DFT results

* zinc-blende GaAs (F-43m), Mg on Ga's site next to Si on Ga's site, charge 0: r2SCAN Bader partial charge q on one arsenic atom lying 1.4 Å from the defect center -1.01 e, mean QTAIM charge q(As) of 2 atoms 3.1 Å from the centre of the defect -0.75 e, mean QTAIM charge q(As) of 2 atoms 3.3 Å from the centre of the defect -0.93 e, mean QTAIM charge q(Ga) of 4 atoms 3.5 Å from the centre of the defect 0.67 e, Bader partial charge q on one arsenic atom lying 4.2 Å from the defect center -0.77 e, Bader partial charge q on one arsenic atom lying 4.3 Å from the defect center -0.94 e
* CuAu-I ordered InGaAs2, complex formed by Te at the As position and a Ga vacancy, In and Ga in alternate (001) planes (the real alloy is mostly random), charge -2, atom: As with 1 Ga at 2.43 Å and 2 In at 2.60 Å, 2.2 Å from the defect: r2SCAN ground-state partial charge on arsenic from Bader analysis -0.54 e, Δq_Bader(As) relative to the pristine bulk 0.15 e